Simulation summary

Formula, System, Theory, Remark, E_seg vs. substitutional solute in bulk Mo (E_seg < 0: segregation favored) [eV]
Si at the Σ11 (113)[1-10] symmetric tilt grain boundary in bcc Mo, "substituting for Mo 2.0 Å from the boundary plane, one solute atom per 0.99 nm²", DFT-r2SCAN, this method missed its lab check, -0.34